Mg₄La₄N₄S₃O [Cm, no. 8] was studied in DFT (PBEsol), where its computed band gap equals 0.2 eV.

Within r2SCAN meta-GGA, a (1 0 0)-oriented ordered Hg₀.₇₅Zn₀.₂₅Se surface [I4̄2m, no. 121] (12.0 Å film) is found to have an electron affinity of 5.4 eV.

CoCuInBi [Pmc2₁, no. 26] was studied in BEEF-vdW, where its computed band gap equals 0.0 eV.

The Ga_Si defect in CaMnRuSi₂ [I4̄m2, no. 119] (1 in 10) was studied in r2SCAN+rVV10 (remark: doubtful: it includes the strain energy of another functional's geometry), where its substitution energy equals 0.8 eV.

A (100)-oriented slab of BaPt₂Zn₄ (about 8 Å thick (on the ordered crystal's own axes), with Cd for the outermost Zn) was studied in DFT (PBEsol), where its computed band gap equals 0.0 eV.

Sb₄SiS₈ [F4̄3m, no. 216] was studied in MACE-MPA-0 (machine-learned potential), where its volume equals 27 Å³ per atom.

Within DFT (PBEsol), Y₂Pt₂In [P4/mbm, no. 127] is found to have a computed band gap of 0.0 eV.

The V_Se[0] defect (site 2 of 3) in Hf₂TaSe₃Te₃ [P3m1, no. 156] (36-atom cell) was studied in r2SCAN+D3(BJ), where its mean outward shift of the defect site's first shell of neighbours equals -0.010 Å and its largest shift of a host atom equals 0.030 Å.

The Gaᵢ[0] defect in GaBP₂ [Pm, no. 6] (24-atom cell, from the pure elements) was studied in r2SCAN meta-GGA, where its formation energy equals 4.8 eV.

The V_Te[0] defect in Pt₂Te₃ [R3̄c, no. 167] (30-atom cell, Te-rich) was studied in r2SCAN meta-GGA, where its formation energy equals 1.7 eV.

Within DFT (PBEsol), a (0 0 1)-oriented NbGaF₆ surface [Fm3̄m, no. 225] (9.0 Å film) is found to have an electron affinity of 4.1 eV.

a (1 0 1)-oriented L10 VPt surface (19.8 Å film) was studied in DFT (PBEsol), where its work function equals 5.1 eV.

The Cd_Au defect in CuAuO₂ [I4₁22, no. 98] (1 in 8) was studied in HSE06 hybrid DFT (remark: doubtful: a missing or small moment may come from starting with too little spin, or none), where its density of states within about 0.4 eV of the Fermi level equals 0.291 states/eV per atom.

The Ga_Al defect (site 4 of 4) in CaMg₃Al₈ [P3m1, no. 156] (1 in 24) was studied in r2SCAN+SOC, where its density of states within about 0.4 eV of the Fermi level equals 0.407 states/eV per atom.

Within TASK, a (1 0 0)-oriented RaAgSF surface [P4/nmm, no. 129] (4.3 Å film) is found to have an electron affinity of 1.3 eV.

HgSb₂Se₂Cl₂ [C2/m, no. 12] was studied in r2SCAN meta-GGA, where its volume equals 29 Å³ per atom.

Within r2SCAN meta-GGA, the (001) surface of Tl2ZnF4 [I4/mmm] (6.9 Å film) is found to have an electron affinity of 1.9 eV.

LaAu2ZnAl [F222] was studied in r2SCAN meta-GGA, where its computed band gap equals 0.0 eV.

Within DFT (PBEsol), a neutral Ti vacancy (site 2 of 2) in YTi3Pd12 [P4/mmm] (32-atom cell) is found to have a density of states within about 0.4 eV of the Fermi level of 0.592 states/eV per atom.

La₄BiAs₂Te [P2/m, no. 10] was studied in HSE12s, where its computed band gap equals 0.0 eV.

Within HSE06 hybrid DFT, Ba5S4Te [Immm] is found to have a volume of 35 Å³ per atom.

Within r2SCAN+D3(BJ), a (0 1 0)-oriented ordered Sr₀.₂Ca₀.₈S surface [C2/m, no. 12] (8.1 Å film) is found to have an electron affinity of 1.9 eV.

Within DFT (PBEsol), a (1 1 0)-oriented CaLa₄Y surface [P4/mmm, no. 123] (10.4 Å film) is found to have a surface energy of 0.8 J/m².

Within DFT (PBEsol), the V_Pt[0] defect (site 3 of 4) in Ti₂Pt₉Ge [P4/mmm, no. 123] (24-atom cell) (remark: doubtful: the average over energy may be far from the value at the Fermi level itself, and can even change the other way) is found to have a density of states within about 0.4 eV of the Fermi level of 0.475 states/eV per atom.